First-principles data

An O atom (bonded to 2 In and 2 Ga; 2.86 Å from the defect) (the higher in coupling of 2 such) at an O vacancy holding one H (charge -1; as H on metal; the missing O was bonded to 3 In and 1 Zn; nearest metals Zn at 1.5 Å, Zn at 1.7 Å, Zn at 1.8 Å, Zn at 2.4 Å and Zn at 3.2 Å) in InGaZnO4 in the amorphous phase was studied in HSE06 on r2SCAN geometries (remark: such values missed their lab check; a learned potential made the glass; metals trap two of the electrons, and in HSE06 such forms are almost never as stable as charge +1; includes a lasting rearrangement of the glass), where its ¹⁷O quadrupole coupling C_Q (eQV_zz/h) equals 2.40 MHz.